Simulation summary

compound; system; method; ETS − EIS, with the adsorbed reactant as initial state [eV]; transition-state energy referenced to the vapor-phase reactant [eV]; coverage-induced shift of the transition-state energy from its clean-surface value, both relative to the gas phase [eV]
MoO2F2* dissociation to MoO2F* + F* on Zn/Mo(110) with 14.3 Zn atoms/nm²; supercell area of 1.12 nm²; RPBE//rev-vdW-DF2; 0.51; 0.55; 2.58